1. clean (0001) surface of ruthenium, dimethylbis(methylcyclopentadienyl)hafnium adsorbed on a full inhibitor layer of aniline (bound by aniline → C6H6N* + ½ H2; 1.9 per nm²), less one molecule per cell,, 1.57 nm² cell: optB88-vdW//r²SCAN+rVV10 (remark: not checked against measurements) molecular ΔE$_{ads}$ (negative for binding) -1.44 eV
2. clean (110) surface of tungsten, tetrakis(dimethylamido)hafnium adsorbed on a full inhibitor layer of (tert-butyl)(dimethylamino)dimethylsilane (bound by SiMe2(tBu)(NMe2) → SiC8H20N* + ½ H2; 2.0 per nm²), less one molecule per cell,, 1.48 nm² cell: r²SCAN+rVV10 (remark: not checked against measurements) molecular ΔE$_{ads}$ (negative for binding) -1.17 eV
3. TiN(111), with a full layer of O in the places of the next N, and H on one O in three, carrying the product of O-H* + Ru(EtCp)(NC4H4) → O-Ru(EtCp)* + pyrrole, H2 adsorbed, 0.93 nm² cell: rev-vdW-DF2//r²SCAN+rVV10 (remark: not checked against measurements; the precursor's own reaction is doubtful) molecular ΔE$_{ads}$ (negative for binding) -0.11 eV
4. chlorinated monoclinic HfO2(-111), with 2.3 terminal Cl and 6.9 bridging Cl per nm², aniline adsorbed, 1.31 nm² cell: HSE06-D3(BJ)//r²SCAN+rVV10 (remark: not checked against measurements; includes the strain of a crowded layer) molecular ΔE$_{ads}$ (negative for binding) -0.76 eV
5. amorphous SiO2 with 4.1 OH per nm², bis(1-dimethylamino-2-propoxo)nickel adsorbed, 1.45 nm² cell: rev-vdW-DF2//r²SCAN+rVV10 (remark: not checked against measurements; one patch of a glass that a learned potential made; the slab has a lower form) molecular ΔE$_{ads}$ (negative for binding) -1.84 eV
6. hydroxylated wz-ZnO(0001) slab with a bridging OH surface density of 5.6 nm⁻², MoO2Cl2 adsorbed on a full inhibitor layer of butanethiol (bound by BuSH + OH* → C4H9S* + H2O; 5.5 per nm²), 1.44 nm² cell: r²SCAN+rVV10 (remark: not checked against measurements; the polar slab has an unscreened field) molecular ΔE$_{ads}$ (negative for binding) -0.33 eV
7. native oxide of molybdenum, modeled as amorphous MoO$_{3}$ with 4.1 OH per nm², MoCl5 adsorbed on a full inhibitor layer of acetic acid (bound by AcOH + OH* → C2H3O2* + H2O; 4.1 per nm²), 1.46 nm² cell: HSE06-D3(BJ)//r²SCAN+rVV10 (remark: not checked against measurements; a structure isn't fully relaxed; one patch of a glass that a learned potential made; the reference layer relaxed to a lower form) molecular ΔE$_{ads}$ (negative for binding) -0.94 eV
8. amorphous Si$_{3}$N$_{4}$ with 4.3 NH$_{2}$ and 4.3 NH per 100 Å² of surface, bis(1-dimethylamino-2-propoxo)copper adsorbed, 2.33 nm² cell: rev-vdW-DF2//r²SCAN+rVV10 (remark: not checked against measurements; one patch of a glass that a learned potential made; the slab has a lower form) molecular ΔE$_{ads}$ (negative for binding) -1.16 eV
9. clean (110) surface of molybdenum, MoF6 adsorbed on a full inhibitor layer of butanal (bound by butanal → C4H7O* + ½ H2; 5.9 per nm²), less one molecule per cell,, 1.54 nm² cell: r²SCAN+rVV10 (remark: not checked against measurements; it binds more strongly between the inhibitors; the adsorbed precursor is ionized, so this holds only at about one per cell) molecular ΔE$_{ads}$ (negative for binding) -1.72 eV
10. hydroxylated monoclinic ZrO2(-111), with 4.5 bridging OH per nm², carrying the product of Ru(acac)2(CO)2 → Ru(acac)(CO)2* + acac*, H2 adsorbed, 1.33 nm² cell: HSE06-D3(BJ)//r²SCAN+rVV10 (remark: not checked against measurements; the precursor's own reaction is doubtful) molecular ΔE$_{ads}$ (negative for binding) -0.11 eV
11. clean (111) surface of copper, (cyclopentadienyl)tris(dimethylamido)hafnium adsorbed on a full inhibitor layer of thiophene (bound by thiophene → C4H3S* + ½ H2; 4.7 per nm²), less one molecule per cell,, 1.48 nm² cell: r²SCAN+rVV10 (remark: not checked against measurements; the inhibitors move aside, over an unknown barrier) molecular ΔE$_{ads}$ (negative for binding) -0.85 eV
12. amorphous Al$_{2}$O$_{3}$ with 7.2×10¹⁴ OH/cm², H2 adsorbed on a full inhibitor layer of 1-octanethiol (bound by OctSH + OH* → C8H17S* + H2O; 4.5 per nm²), 1.11 nm² cell: HSE06-D3(BJ)//r²SCAN+rVV10 (remark: r2SCAN+rVV10 missed its lab check on layers' densities and losses; one patch of a glass that a learned potential made; the slab has a lower form) molecular ΔE$_{ads}$ (negative for binding) -0.06 eV